C3H4ON2S (P-1)
functional: r²SCAN+rVV10 shifted to the HSE06 gap
absorption threshold for vertical transitions at α = 1 μm⁻¹: 3.91 eV
computed excess of the optical onset over the energy gap: 0.11 eV
absorption threshold for vertical transitions at α = 10 μm⁻¹: 3.99 eV
absorption coefficient at 589 nm from direct transitions: 0.00 per μm
ideal PCE at 0.5 μm absorber thickness (direct transitions only): 0.1 %

double perovskite NbAlCa$_{2}$O$_{6}$
functional: r²SCAN shifted to the HSE06 gap
absorption threshold for vertical transitions at α = 1 μm⁻¹: 5.28 eV
computed excess of the optical onset over the energy gap: 0.18 eV
absorption threshold for vertical transitions at α = 10 μm⁻¹: 5.45 eV
absorption coefficient at 589 nm from direct transitions: 0.00 per μm
ideal PCE at 0.5 μm absorber thickness (direct transitions only): 0.0 %

PmLaO$_{2}$Br$_{2}$ (#99)
functional: r²SCAN+rVV10 shifted to the HSE06 gap
remark: 4f levels left out
absorption threshold for vertical transitions at α = 1 μm⁻¹: 5.88 eV
computed excess of the optical onset over the energy gap: 0.53 eV
absorption threshold for vertical transitions at α = 10 μm⁻¹: 6.33 eV
absorption coefficient at 589 nm from direct transitions: 0.00 per μm
ideal PCE at 0.5 μm absorber thickness (direct transitions only): 0.0 %

C$_{8}$H$_{20}$AlN$_{3}$ (#2)
functional: r²SCAN+rVV10 shifted to the HSE06 gap
absorption threshold for vertical transitions at α = 1 μm⁻¹: 5.92 eV
computed excess of the optical onset over the energy gap: 0.41 eV
absorption threshold for vertical transitions at α = 10 μm⁻¹: 6.58 eV
absorption coefficient at 589 nm from direct transitions: 0.00 per μm
ideal PCE at 0.5 μm absorber thickness (direct transitions only): 0.0 %

C$_{7}$H$_{10}$OS$_{4}$Si (#2)
functional: r²SCAN+rVV10 shifted to the HSE06 gap
absorption threshold for vertical transitions at α = 1 μm⁻¹: 3.89 eV
computed excess of the optical onset over the energy gap: 0.12 eV
absorption threshold for vertical transitions at α = 10 μm⁻¹: 4.00 eV
absorption coefficient at 589 nm from direct transitions: 0.00 per μm
ideal PCE at 0.5 μm absorber thickness (direct transitions only): 0.1 %

PbCsBr$_{2}$Cl (#63)
functional: r²SCAN shifted to the HSE06 gap + SOC
absorption threshold for vertical transitions at α = 1 μm⁻¹: 3.19 eV
computed excess of the optical onset over the energy gap: 0.14 eV
absorption threshold for vertical transitions at α = 10 μm⁻¹: 3.55 eV
absorption coefficient at 589 nm from direct transitions: 0.00 per μm
ideal PCE at 0.5 μm absorber thickness (direct transitions only): 2.7 %

CaKRb$_{3}$Cl$_{6}$ (#167)
functional: r²SCAN+rVV10 shifted to the HSE06 gap
absorption threshold for vertical transitions at α = 1 μm⁻¹: 6.59 eV
computed excess of the optical onset over the energy gap: 0.03 eV
absorption threshold for vertical transitions at α = 10 μm⁻¹: 7.42 eV
absorption coefficient at 589 nm from direct transitions: 0.00 per μm
ideal PCE at 0.5 μm absorber thickness (direct transitions only): 0.0 %

CeCs$_{4}$F$_{7}$ (#12)
functional: r²SCAN+U shifted to the HSE06 gap
absorption threshold for vertical transitions at α = 1 μm⁻¹: 5.14 eV
computed excess of the optical onset over the energy gap: 1.50 eV
absorption threshold for vertical transitions at α = 10 μm⁻¹: 8.97 eV
absorption coefficient at 589 nm from direct transitions: 0.00 per μm
ideal PCE at 0.5 μm absorber thickness (direct transitions only): 0.0 %

LaAgOS (Pcca)
functional: r²SCAN shifted to the HSE06 gap
absorption threshold for vertical transitions at α = 1 μm⁻¹: 3.52 eV
computed excess of the optical onset over the energy gap: 0.14 eV
absorption threshold for vertical transitions at α = 10 μm⁻¹: 3.76 eV
absorption coefficient at 589 nm from direct transitions: 0.00 per μm
ideal PCE at 0.5 μm absorber thickness (direct transitions only): 1.2 %

Cd$_{2}$RbCs$_{2}$F$_{7}$ (#139)
functional: r²SCAN shifted to the HSE06 gap
absorption threshold for vertical transitions at α = 1 μm⁻¹: 7.02 eV
computed excess of the optical onset over the energy gap: 1.30 eV
absorption threshold for vertical transitions at α = 10 μm⁻¹: 7.51 eV
absorption coefficient at 589 nm from direct transitions: 0.00 per μm
ideal PCE at 0.5 μm absorber thickness (direct transitions only): 0.0 %

Cs2PaI4Cl2 (C2/m)
functional: r²SCAN+rVV10 shifted to the HSE06 gap
absorption threshold for vertical transitions at α = 1 μm⁻¹: 4.47 eV
computed excess of the optical onset over the energy gap: 1.24 eV
absorption threshold for vertical transitions at α = 10 μm⁻¹: 5.51 eV
absorption coefficient at 589 nm from direct transitions: 0.00 per μm
ideal PCE at 0.5 μm absorber thickness (direct transitions only): 0.1 %

zircon-type hafnium silicate
functional: r²SCAN shifted to the HSE06 gap
absorption threshold for vertical transitions at α = 1 μm⁻¹: 7.63 eV
computed excess of the optical onset over the energy gap: 0.39 eV
absorption threshold for vertical transitions at α = 10 μm⁻¹: 7.65 eV
absorption coefficient at 589 nm from direct transitions: 0.00 per μm
ideal PCE at 0.5 μm absorber thickness (direct transitions only): 0.0 %

SnCdTl$_{2}$Cl$_{6}$ (#148)
functional: r²SCAN+rVV10 shifted to the HSE06 gap
absorption threshold for vertical transitions at α = 1 μm⁻¹: 3.66 eV
computed excess of the optical onset over the energy gap: 0.55 eV
absorption threshold for vertical transitions at α = 10 μm⁻¹: 3.67 eV
absorption coefficient at 589 nm from direct transitions: 0.00 per μm
ideal PCE at 0.5 μm absorber thickness (direct transitions only): 0.6 %

Li$_{3}$TeS$_{3}$Br (#160)
functional: r²SCAN shifted to the HSE06 gap
absorption threshold for vertical transitions at α = 1 μm⁻¹: 3.15 eV
computed excess of the optical onset over the energy gap: 0.05 eV
absorption threshold for vertical transitions at α = 10 μm⁻¹: 3.81 eV
absorption coefficient at 589 nm from direct transitions: 0.00 per μm
ideal PCE at 0.5 μm absorber thickness (direct transitions only): 2.9 %

ZrHg$_{3}$O$_{2}$F$_{6}$ (#164)
functional: r²SCAN+rVV10 shifted to the HSE06 gap
absorption threshold for vertical transitions at α = 1 μm⁻¹: 3.99 eV
computed excess of the optical onset over the energy gap: 0.27 eV
absorption threshold for vertical transitions at α = 10 μm⁻¹: 5.85 eV
absorption coefficient at 589 nm from direct transitions: 0.00 per μm
ideal PCE at 0.5 μm absorber thickness (direct transitions only): 0.1 %

MnZnF$_{4}$ (#14)
functional: r²SCAN+U shifted to the HSE06 gap
absorption threshold for vertical transitions at α = 1 μm⁻¹: 5.53 eV
computed excess of the optical onset over the energy gap: 1.04 eV
absorption threshold for vertical transitions at α = 10 μm⁻¹: 7.31 eV
absorption coefficient at 589 nm from direct transitions: 0.00 per μm
ideal PCE at 0.5 μm absorber thickness (direct transitions only): 0.0 %

LiMg(NH3)2(BH4)3 (P63/m)
functional: r²SCAN shifted to the HSE06 gap
absorption threshold for vertical transitions at α = 1 μm⁻¹: 8.09 eV
computed excess of the optical onset over the energy gap: 0.20 eV
absorption threshold for vertical transitions at α = 10 μm⁻¹: 8.35 eV
absorption coefficient at 589 nm from direct transitions: 0.00 per μm
ideal PCE at 0.5 μm absorber thickness (direct transitions only): 0.0 %

Ta$_{2}$RaK$_{2}$O$_{7}$ (#139)
functional: r²SCAN shifted to the HSE06 gap
absorption threshold for vertical transitions at α = 1 μm⁻¹: 4.72 eV
computed excess of the optical onset over the energy gap: 1.30 eV
absorption threshold for vertical transitions at α = 10 μm⁻¹: 4.81 eV
absorption coefficient at 589 nm from direct transitions: 0.00 per μm
ideal PCE at 0.5 μm absorber thickness (direct transitions only): 0.1 %

C$_{11}$H$_{15}$CuN$_{3}$O$_{5}$ (#2)
functional: r²SCAN+rVV10 shifted to the HSE06 gap
absorption threshold for vertical transitions at α = 1 μm⁻¹: 4.22 eV
computed excess of the optical onset over the energy gap: 0.80 eV
absorption threshold for vertical transitions at α = 10 μm⁻¹: 4.26 eV
absorption coefficient at 589 nm from direct transitions: 0.00 per μm
ideal PCE at 0.5 μm absorber thickness (direct transitions only): 0.2 %

ytterbium thioaluminate (YbAl$_{2}$S$_{4}$) (#66)
functional: r²SCAN shifted to the HSE06 gap
absorption threshold for vertical transitions at α = 1 μm⁻¹: 3.32 eV
computed excess of the optical onset over the energy gap: 0.07 eV
absorption threshold for vertical transitions at α = 10 μm⁻¹: 3.68 eV
absorption coefficient at 589 nm from direct transitions: 0.00 per μm
ideal PCE at 0.5 μm absorber thickness (direct transitions only): 2.0 %

MgLaCsI$_{6}$ (#149)
functional: r²SCAN shifted to the HSE06 gap + SOC
absorption threshold for vertical transitions at α = 1 μm⁻¹: 3.94 eV
computed excess of the optical onset over the energy gap: 0.09 eV
absorption threshold for vertical transitions at α = 10 μm⁻¹: 4.27 eV
absorption coefficient at 589 nm from direct transitions: 0.00 per μm
ideal PCE at 0.5 μm absorber thickness (direct transitions only): 0.1 %

Cl2F4NaSb (No. 84)
functional: r²SCAN shifted to the HSE06 gap
absorption threshold for vertical transitions at α = 1 μm⁻¹: 5.45 eV
computed excess of the optical onset over the energy gap: 0.36 eV
absorption threshold for vertical transitions at α = 10 μm⁻¹: 6.59 eV
absorption coefficient at 589 nm from direct transitions: 0.00 per μm
ideal PCE at 0.5 μm absorber thickness (direct transitions only): 0.0 %

PuRb$_{2}$F$_{7}$ (#15)
functional: r²SCAN shifted to the HSE06 gap
absorption threshold for vertical transitions at α = 1 μm⁻¹: 3.31 eV
computed excess of the optical onset over the energy gap: 0.07 eV
absorption threshold for vertical transitions at α = 10 μm⁻¹: 4.20 eV
absorption coefficient at 589 nm from direct transitions: 0.00 per μm
ideal PCE at 0.5 μm absorber thickness (direct transitions only): 1.9 %

TlTiSbO6 (P312)
functional: r²SCAN shifted to the HSE06 gap
absorption threshold for vertical transitions at α = 1 μm⁻¹: 3.31 eV
computed excess of the optical onset over the energy gap: 0.33 eV
absorption threshold for vertical transitions at α = 10 μm⁻¹: 4.02 eV
absorption coefficient at 589 nm from direct transitions: 0.00 per μm
ideal PCE at 0.5 μm absorber thickness (direct transitions only): 1.9 %

Pt$_{3}$Li$_{4}$O$_{8}$ (#166)
functional: r²SCAN shifted to the HSE06 gap
absorption threshold for vertical transitions at α = 1 μm⁻¹: 3.54 eV
computed excess of the optical onset over the energy gap: 0.38 eV
absorption threshold for vertical transitions at α = 10 μm⁻¹: 4.44 eV
absorption coefficient at 589 nm from direct transitions: 0.00 per μm
ideal PCE at 0.5 μm absorber thickness (direct transitions only): 1.4 %

Na(CH$_{4}$ON$_{2}$)Cl·H$_{2}$O (#5)
functional: r²SCAN+rVV10 shifted to the HSE06 gap
absorption threshold for vertical transitions at α = 1 μm⁻¹: 7.13 eV
computed excess of the optical onset over the energy gap: 0.57 eV
absorption threshold for vertical transitions at α = 10 μm⁻¹: 7.52 eV
absorption coefficient at 589 nm from direct transitions: 0.00 per μm
ideal PCE at 0.5 μm absorber thickness (direct transitions only): 0.0 %

ZnBiF$_{5}$ (#15)
functional: r²SCAN shifted to the HSE06 gap
absorption threshold for vertical transitions at α = 1 μm⁻¹: 6.36 eV
computed excess of the optical onset over the energy gap: 0.72 eV
absorption threshold for vertical transitions at α = 10 μm⁻¹: 6.54 eV
absorption coefficient at 589 nm from direct transitions: 0.00 per μm
ideal PCE at 0.5 μm absorber thickness (direct transitions only): 0.0 %

Sr$_{2}$CaB$_{2}$O$_{6}$ (#12)
functional: r²SCAN shifted to the HSE06 gap
absorption threshold for vertical transitions at α = 1 μm⁻¹: 6.86 eV
computed excess of the optical onset over the energy gap: 1.17 eV
absorption threshold for vertical transitions at α = 10 μm⁻¹: 7.44 eV
absorption coefficient at 589 nm from direct transitions: 0.00 per μm
ideal PCE at 0.5 μm absorber thickness (direct transitions only): 0.0 %

C$_{14}$H$_{20}$ClIrN$_{2}$S (#2)
functional: r²SCAN+rVV10 shifted to the HSE06 gap
absorption threshold for vertical transitions at α = 1 μm⁻¹: 3.12 eV
computed excess of the optical onset over the energy gap: 0.06 eV
absorption threshold for vertical transitions at α = 10 μm⁻¹: 3.50 eV
absorption coefficient at 589 nm from direct transitions: 0.00 per μm
ideal PCE at 0.5 μm absorber thickness (direct transitions only): 2.5 %

C$_{8}$H$_{7}$BrN$_{2}$ (#14)
functional: r²SCAN+rVV10 shifted to the HSE06 gap
absorption threshold for vertical transitions at α = 1 μm⁻¹: 3.82 eV
computed excess of the optical onset over the energy gap: 0.01 eV
absorption threshold for vertical transitions at α = 10 μm⁻¹: 3.87 eV
absorption coefficient at 589 nm from direct transitions: 0.00 per μm
ideal PCE at 0.5 μm absorber thickness (direct transitions only): 0.2 %

C11H13BrO (P21)
functional: r²SCAN+rVV10 shifted to the HSE06 gap
absorption threshold for vertical transitions at α = 1 μm⁻¹: 5.03 eV
computed excess of the optical onset over the energy gap: 0.15 eV
absorption threshold for vertical transitions at α = 10 μm⁻¹: 5.16 eV
absorption coefficient at 589 nm from direct transitions: 0.00 per μm
ideal PCE at 0.5 μm absorber thickness (direct transitions only): 0.0 %

C$_{4}$H$_{10}$ClNO (#2)
functional: r²SCAN+rVV10 shifted to the HSE06 gap
absorption threshold for vertical transitions at α = 1 μm⁻¹: 7.12 eV
computed excess of the optical onset over the energy gap: 0.21 eV
absorption threshold for vertical transitions at α = 10 μm⁻¹: 7.30 eV
absorption coefficient at 589 nm from direct transitions: 0.00 per μm
ideal PCE at 0.5 μm absorber thickness (direct transitions only): 0.0 %